Simulation summary

Crystal & Space group & Method & Calculated monolayer band gap [eV] \\
\hline
LiInP2Se6 & C2 & HSE & 2.30 \\
YCrF$_6$ & C2/m, #12 & HSE & 5.77 \\
PdSO$_4$ & Cc, #9 & HSE & 3.11 \\
C$_{20}$H$_{12}$FeN$_8$Pd & P$\bar{1}$, #2 & HSE & 2.66 \\
BiAs2 & C2/m & HSE & 0.59 \\
ZrTe$_5$ & Cm, #8 & HSE & 0.77 \\
Ba$_6$Pt$_2$Au & P$\bar{3}$1m, #162 & r2SCAN+rVV10 & 0.00 \\
V(CN2)F & Cmcm & HSE & 2.65 \\